Calculated properties

1. cubic TiOsTe (F$\bar{4}$3m), in the TiFeTe lattice: DFT (LDA) calculated lowest direct bandgap 1.483 eV
2. C40 CrSi2 (P6222), -2% biaxial strain in the (0001) plane: DFT-PBEsol lowest zone-center optical phonon frequency (negative if imaginary) 208.9 cm-1
3. orthorhombic BaMnSnSb (Cmcm): DFT (LDA) (remark: doubtful: the result may owe much to the strain of another method's geometry) net magnetic moment μ 0.91 μB/atom
4. tetragonal Sr$_2$BaBN$_3$ (P4/mmm): hybrid DFT (HSE06) calculated band gap E$_g$ 0.75 eV
5. Sc6RhP2 (P-62m): PET-OMat-S (machine-learned potential) average volume per atom 19.3 Å³ per atom
6. cubic Fr$_2$MoCuI$_6$ (Fm$\bar{3}$m), pressurized to 0.5 GPa: hybrid DFT (HSE06) (remark: not the ground state) average volume per atom 37.9 Å³ per atom
7. WCu3Al4 (Cmmm): DFT (r2SCAN) average volume per atom 13.5 Å³ per atom
8. V2PdN (R3m): OFR2 average volume per atom 11.4 Å³ per atom